{"formula": "CaPd6Sn6", "sg": "C2/m", "case": "In substituting for Sn (site 2 of 3), 1 in 12", "xc": "DFT-r2SCAN", "mean density of states in a window of roughly ±0.4 eV centred on EF [states/eV per atom]": 0.400}
{"formula": "Sc3ZnC", "sg": "Cmcm", "xc": "DFT-r2SCAN", "mean density of states in a window of roughly ±0.4 eV centred on EF [states/eV per atom]": 0.904, "shear modulus (VRH average) [GPa]": 43.85, "Hill Young's modulus EH [GPa]": 111.8, "polycrystalline Poisson's ratio ν (Hill average)": 0.275, "polycrystalline longitudinal elastic wave velocity vl [km/s]": 6.010, "S-wave velocity of the polycrystalline material [km/s]": 3.351}
{"formula": "orthorhombic Ga3Pt4Y2Zn", "sg": "C222", "xc": "DFT-r2SCAN", "mean density of states in a window of roughly ±0.4 eV centred on EF [states/eV per atom]": 0.450}
{"formula": "CoO2Pt delafossite", "xc": "BEEF-vdW", "mean density of states in a window of roughly ±0.4 eV centred on EF [states/eV per atom]": 0.263}